ferroelectric orthorhombic hafnium oxide, Sr<sub>Hf</sub>-Ta<sub>Hf</sub> complex, charge -2, spin 1/2, about C1 symmetry, nucleus: Sr with 8 O at 2.27 to 3.05 Å, part of the defect, 3.7 Å from the atom with the most spin
functional: r²SCAN on HSE06 geometries
remark: the electron may be partly the host's own
net spin on the atom (in its Voronoi cell): 0.000 electrons

4H-silicon carbide [P6<sub>3</sub>mc, hexagonal], Ag<sub>Si</sub> center, 4H polytype, charge -1, spin 1, on the hexagonal site of Si, about C3v symmetry, nucleus: Si with 4 C at 1.81 to 1.90 Å, 3.31 Å from the atom with the most spin, mean of 3 alike
functional: r²SCAN on HSE06 geometries
net spin on the atom (in its Voronoi cell): 0.006 electrons

A-type lanthanum oxide, Zr<sub>La</sub>-H<sub>i</sub> complex, charge +1, spin 1/2, about C1 symmetry, nucleus: Zr with 5 O at 2.05 to 2.22 Å and 1 H at 2.42 Å, part of the defect, 2.42 Å from the atom with the most spin
functional: DD-PBE0 on HSE06 geometries
remark: this charge is never the stable one
net spin on the atom (in its Voronoi cell): 0.284 electrons